Formula	Symmetry	Case	Functional	Remark	Result
Fe$_{6}$O$_{48}$Rb$_{6}$Si$_{17}$Sn	No. 1	-	r²SCAN+U	the magnetic order is undecided	max. atomic moment 3.86 Bohr magnetons; saturation magnetic polarisation J$_{s}$ 0.00 T; E(lowest non-FM order) − E(FM) -6 meV per magnetic atom
LiCaLuMg3N4	P21/m	-	DFT-r2SCAN	-	formation energy from the elements -1.09 eV atom⁻¹
Ge$_{4}$K$_{3}$O$_{24}$Sr$_{5}$Ta$_{4}$	No. 215	-	DFT-r2SCAN	the magnetic order is undecided	max. atomic moment 0.10 Bohr magnetons; saturation magnetic polarisation J$_{s}$ 0.02 T; spin polarization ratio at the Fermi energy (absolute value) 75 %
TiGe2O6	Pbcn	-	DFT-r2SCAN	-	shear modulus of elasticity 128 GPa; Young's modulus (Y) 329 GPa
Al$_{5}$CsIr$_{8}$Pt$_{4}$Sc$_{9}$Te$_{2}$	No. 47	-	DFT-r2SCAN	-	B$_{0}$ 81 GPa
lanthanum oxysulfate(20-1) surface	No. 15	against: GaN	DFT-r2SCAN	about 0.7 eV more on a face of like energy	ionization potential (semilocal DFT) 6.60 eV; EA (semi-local DFT) 1.25 eV
Ba$_{3}$GeLa$_{2}$S$_{4}$	No. 8	-	DFT-r2SCAN	-	crystal density 4.74 g/cm³; E$_{hull}$ (compound itself excluded from the hull) 86 meV per atom; atomisation energy per atom 5.04 eV atom⁻¹
AlCo$_{2}$Fe$_{5}$	No. 51	-	DFT-r2SCAN	-	crystal density 7.45 g/cm³; E$_{hull}$ (compound itself excluded from the hull) 35 meV per atom; atomisation energy per atom 4.72 eV atom⁻¹; density of states at the Fermi level 0.36 per eV per atom